| Compound | Space group | System | Functional | Result |
|---|---|---|---|---|
| hexagonal VPdS2 (11-20) surface | P-6m2, hexagonal | 6.1-Å-thick slab | DFT-r2SCAN | DOS within ~0.2 eV of E_F 0.589 states/eV per atom |
| rhombohedral HgAsP | R3m, rhombohedral | Sb-for-P substitution, 1 out of 16 | DFT-PBEsol | cell parameter a 3.424 angstrom; c-axis lattice parameter 21.06 angstrom; average bond length at the dopant site (3 nearest neighbors) 2.706 angstrom; change in cell volume per atom -1.420 % |
| tetragonal Nb2Rh2InSb | I-42d, tetragonal | - | sX-LDA | calculated band gap E_g 0.57 eV |
| tetragonal ordered Hf0.75Ti0.25MoN | I4mm, tetragonal | - | DFT-r2SCAN | v_t (polycrystal) 3.695 km s⁻¹; θ_D^el 522.2 K |
| trigonal RaAs2O6 | P-31m, trigonal | neutral As vacancy, supercell size: 27 atoms, reference: pure elements | DFT-PBEsol | formation energy E_f 12.01 eV |
| CsCl-type PdCu | - | Ni-for-Pd substitution, 1 out of 16 | DFT-PBEsol | cell parameter a 2.953 angstrom; average bond length at the dopant site (8 nearest neighbors) 2.497 angstrom; change in cell volume per atom -0.909 % |
| trigonal HfWN | P3m1, trigonal | - | HSE12s+SOC | DOS within ~0.2 eV of E_F 0.276 states/eV per atom; mean Fermi speed 7.054 10⁵ m/s |
| tetragonal MgHfZrAg (110) surface | P4mm, tetragonal | 8.9-Å-thick slab | DFT-PBEsol | workfunction 3.84 eV |
| WMoCrC3 | P-6 | - | DFT-r2SCAN | DOS within ~0.4 eV of E_F 0.246 states/eV per atom |
| InGa4P2Sb3 | R3m | neutral Ga vacancy (site 1 of 4), 30-atom cell, from the pure elements | DFT-PBEsol | formation energy E_f 1.76 eV |
| Heusler TaCo2Al | - | Bi-for-Ta substitution, 1 out of 8 | DFT (LDA) | DOS within ~0.4 eV of E_F 0.847 states/eV per atom; spin polarisation near the Fermi level -7.75 %; cell spin magnetic moment 8.949 Bohr magnetons; largest single-site spin moment (m_max) 0.664 Bohr magnetons |
| orthorhombic Cu2SiS3 (110) surface | Cmc21, orthorhombic | 10.9-Å-thick slab | DFT-HSE06 | average nearest-neighbour interatomic distance 2.152 angstrom; z_max − z_min of the slab's atomic positions 9.702 angstrom; shortest interatomic distance 2.042 angstrom |